First-principles data

amorphous InGaZnO4, In atom (bonded to 5 O; 3.40 Å from the defect) at an O vacancy (charge 0; the missing O was bonded to 1 In, 1 Ga and 1 Zn; nearest metals Ga at 1.7 Å, Zn at 1.8 Å, In at 2.4 Å, Zn at 3.2 Å and In at 3.4 Å)
functional: LAK on r2SCAN geometries
remark: such values missed their lab check, which had only other elements; a learned potential made the glass
¹¹⁵In quadrupolar coupling constant C_Q: 255 MHz